First-principles data

## HfRu6Sn (space group P4/mmm)
PET-OMat-S (machine-learned potential) results
ΔE_f: 0.04 eV atom⁻¹